Calculated properties

When interstitial chromium (Cr_i) diffusion in yttrium(III) fluoride (YF3) (space group No. 62) (orthorhombic, charge state 0, unpaired electrons: 4) is calculated with r2SCAN, the migration barrier Em in the [0 1 0] direction is 0.32 eV and the upper limit on E_mig for 3D diffusion is 0.89 eV. When PtSeS (space group No. 166) is calculated with r²SCAN+rVV10, the V/N is 20.4 Å^3/atom.